DFT results

Compound & Case & Theory & O–I distance [Å] \\
\hline
gaseous IO & name: iodine monoxide & ωB97X-D3(BJ) & 1.864 \\